Computed values

Task: estimate the r2SCAN result for triclinic Ge2AlGa3O8 (No. 1).
Answer: volume 14.5 Å3/atom

Q: What does LDA give for tetragonal VAu3 (No. 123) (remark: not the ground state; doubtful)?
A: The volume is 15.5 Å3/atom.

Task: estimate the LDA result for cubic IrAsTe (No. 198).
Answer: volume 19.4 Å3/atom

Task: estimate the r2SCAN result for tetragonal KNa2VO4 (No. 121) (pressurized to 7.5 GPa).
Answer: volume 13.2 Å3/atom

Q: What does HSE06 give for orthorhombic W2Co3Al (No. 65) (biaxial ε_∥ = -3.6%, (001) plane)?
A: The volume is 11.7 Å3/atom.

Task: estimate the PET-OMat-S (machine-learned potential) result for monoclinic Y6Pt3AlGa2 (No. 5).
Answer: volume 23.2 Å3/atom

Q: What does PET-OMat-S (machine-learned potential) give for rhombohedral MgSnSe3 (No. 148)?
A: The volume is 25.4 Å3/atom.

Task: estimate the PET-MAD-S 1.6+D3(BJ) (machine-learned potential) result for tetragonal ordered Li3Sb0.5As0.5 (No. 123) (SL with (m, n) = (1, 1)).
Answer: volume 15.2 Å3/atom